We ran CCSD(T)//ωB97X-D3(BJ) on the gas-phase dissociative electron attachment e⁻ + NiCl2(OMe2) → NiCl(OMe2) + Cl⁻ (remark: not checked against measurements) and found that its 0 K thermochemical threshold energy is -0.32 eV.
We ran B2GP-PLYP-D3(BJ)//ωB97X-D3(BJ) on the gas-phase ion-pair formation e⁻ + NbCl5(NCMe) → NbCl4(NCMe)⁺ + Cl⁻ + e⁻ (NCMe: acetonitrile) (remark: not checked against measurements) and found that its 0 K thermochemical threshold energy is 6.40 eV.